With PBE, we obtain for GdCuSn in P6₃mc (uniaxially strained by +2% along [1-100]) (remark: doubtful) a DOS within ~0.2 eV of E_F of 0.183 states/eV per atom and a spin polarization P close to the Fermi level of 16.28 %.
With r2SCAN, we obtain for LaAlNb₂O₈ in C2 a m_e* of 1.09 m0.